First-principles data

Q: What does DFT (r2SCAN) give for MnPt2 (110) (P4/mmm, no. 123)?
A: The work function is 4.91 eV.

Q: What does DFT (r2SCAN) give for the (10-10) surface of SrTiSi4N7 (P63mc)?
A: The work function is 5.05 eV.

Q: What does DFT (PBEsol) give for the (10-12) surface of Hf4VC3As2 (P-3m1)?
A: The work function is 4.07 eV.

Q: What does DFT (r2SCAN) give for the (221) surface of Ti2NbSn (P42/mmc)?
A: The work function is 3.90 eV.